Simulation summary

We ran r2SCAN on an O atom (bonded to 1 In, 1 Ga and 2 Zn; 3.50 Å from the defect) at interstitial H (charge +1; as a hydroxyl; nearest metals In at 2.4 Å, In at 2.6 Å, Zn at 2.8 Å, Zn at 2.8 Å and Ga at 2.8 Å) in amorphous InGaZnO4 (cooled at 270 K/ps) (remark: such values missed their lab check; a learned potential made the glass) and found that its ¹⁷O NMR quadrupolar coupling parameter C_Q is 1.49 MHz and its η$_Q$ is 0.57.